DFT results

r2SCAN on HSE06 geometries gives the point defect Re_Si in low quartz (SiO2) (charge -1, spin 2, about C2 symmetry, nucleus: Si with 4 O at 1.57 to 1.63 Å, 3.31 Å from the atom with the most spin, mean of 2 alike) (remark: the ground state is unsure) a N↑ − N↓ in the atom's Voronoi cell of 0.016 electrons.
HSE predicts that V_O–H_i in sinoite (Si2N2O) (charge -2, spin 1/2, about C1 symmetry, nucleus: Si with 3 N at 1.79 to 1.83 Å and 1 Si at 2.29 Å, 2.29 Å from the atom with the most spin) has a N↑ − N↓ in the atom's Voronoi cell of 0.227 electrons, an atomic s spin population ρs (PAW sphere) of 0.013 electrons, an integrated p spin density inside the atomic PAW sphere of 0.044 electrons and a d-orbital spin population in the atom's PAW sphere of 0.023 electrons.